* Cu3In2Sn3 [R-3m], at the lattice parameters of Ag3In2Sn3: r2SCAN (remark: doubtful: the k-mesh, or the interpolation on it, may be too coarse) mean distance to the closest neighbouring atom 2.987 Å
* Pd2AuCuSn4 [P-3m1], at the lattice parameters of Co2AuCuSn4: r2SCAN mean distance to the closest neighbouring atom 2.594 Å, average distance from the Pd site to its 8 nearest neighbors 2.650 Å
* AgMn2GaTe4 [I-42m], at the lattice parameters of AgCd2GaTe4: PBEsol mean distance to the closest neighbouring atom 2.722 Å, average distance from the Mn site to its 4 nearest neighbors 2.748 Å
* TiTaRe3 [Fmm2], (001)-plane biaxial strain: -3.6%, cell clamped out of plane: r2SCAN mean distance to the closest neighbouring atom 2.626 Å, minimum distance from Ta to its nearest neighbors 2.649 Å, first-shell Ta bond distance (max.) 2.711 Å
* CaNiF6 [R-3], (11-20)-plane biaxial strain: +3.6%, cell clamped out of plane: HSE06 mean distance to the closest neighbouring atom 1.836 Å, minimum distance from Ca to its nearest neighbors 2.285 Å, first-shell Ca bond distance (max.) 2.323 Å
* Sn5Se6 [R-3m], at the lattice parameters of Sn5Te6: r²SCAN+rVV10 mean distance to the closest neighbouring atom 2.884 Å, first-shell ⟨d⟩ at the Se site 3.000 Å
* LaMnPtGe2 [I-4m2], (001)-plane biaxial strain: -3%, cell clamped out of plane: PBEsol mean distance to the closest neighbouring atom 2.598 Å, minimum distance from Mn to its nearest neighbors 2.459 Å, first-shell Mn bond distance (max.) 2.459 Å
* IrCo3Ni [Imm2], (010)-plane biaxial strain: +2%, cell clamped out of plane: PBEsol mean distance to the closest neighbouring atom 2.465 Å, minimum distance from Ni to its nearest neighbors 2.420 Å, first-shell Ni bond distance (max.) 2.604 Å
* C40 WSi2, +2% strain along the [0001] axis, no transverse cell relaxation: r2SCAN mean distance to the closest neighbouring atom 2.602 Å, minimum distance from W to its nearest neighbors 2.614 Å, first-shell W bond distance (max.) 2.668 Å
* Sr2FeTaO6 [P4/mmm], (001)-plane biaxial strain: +3%, cell clamped out of plane: r2SCAN mean distance to the closest neighbouring atom 2.145 Å, minimum distance from O to its nearest neighbors 1.953 Å, first-shell O bond distance (max.) 2.097 Å
* Ti3Ni2Zn [P4/mmm], +1.5% shear deformation between [001] and [110]: r2SCAN mean distance to the closest neighbouring atom 2.587 Å, minimum distance from Ni to its nearest neighbors 2.562 Å, first-shell Ni bond distance (max.) 3.113 Å
* BaCaPb [Pnma], (100)-plane biaxial strain: -1.5%, cell clamped out of plane: r2SCAN mean distance to the closest neighbouring atom 3.358 Å, minimum distance from Ca to its nearest neighbors 3.238 Å, first-shell Ca bond distance (max.) 3.301 Å
* Cs3KRb2Se6 [Imm2], at the lattice parameters of Cs3KRb2S6: PBEsol mean distance to the closest neighbouring atom 2.850 Å, first-shell ⟨d⟩ at the Se site 2.374 Å
* K2SnCl4I2 [I4/mmm], at the lattice parameters of Rb2SnCl4I2: r2SCAN mean distance to the closest neighbouring atom 2.845 Å, average distance from the K site to its 12 nearest neighbors 3.816 Å
* KInBr3 [R-3], at the lattice parameters of KInCl3: r2SCAN mean distance to the closest neighbouring atom 2.778 Å, first-shell ⟨d⟩ at the Br site 2.651 Å
* RbKNaAs [P63mc], on the lattice of RbKNaSb: r2SCAN mean distance to the closest neighbouring atom 3.456 Å, average distance from the As site to its 3 nearest neighbors 3.272 Å